First-principles data

Calculations on thermal ALD of Ir on Ir(111) from Ir(Me-amd)(CO)2, then chd (doses: 10 Pa for 2 s then 100 Pa for 10 s, with 5 s purges, Me-amd: N,N'-dimethylacetamidinate, chd: 1,3-cyclohexadiene) with a mean-field microkinetic model on rev-vdW-DF2 (worse than guessing on published processes) (remark: this model missed its lab check; the model has no sink for the precursor's carbon, so any that stays limits growth; no growth of Ir, with solid C favoured; that may be false, as this functional puts deposition too far uphill) yield a net growth per cycle (GPC) of Ir at 100 °C of 0.036 atoms/nm².
Calculations on the Ir(acac)(CO)2/purge/SiH2I2/purge thermal ALD sequence for IrSi on IrSi(011) (Si termination, axes b < a < c) (doses: 10 Pa for 2 s then 100 Pa for 10 s, with 5 s purges, acac: acetylacetonate) with a mean-field microkinetic model on RPBE//rev-vdW-DF2 (worse than guessing on published processes) (remark: this model missed its lab check; growth from the precursor alone may be false; the precursor already loosens a ligand as it lands; the model has no sink for the precursor's carbon, so any that stays limits growth; some by-products' volatility is assumed; saturation is unsure, as dense layers rebuild the surface; no growth of IrSi, with solid SiO2 favoured; that may be false, as this functional puts deposition too far uphill; not yet steady) yield a net growth per cycle (GPC) of Ir at 100 °C of 0.00 atoms/nm², a net growth per cycle (GPC) of Si at 100 °C of 0.00 atoms/nm², a net growth per cycle (GPC) of Ir at 200 °C of 0.00 atoms/nm² and a net growth per cycle (GPC) of Si at 200 °C of 0.021 atoms/nm².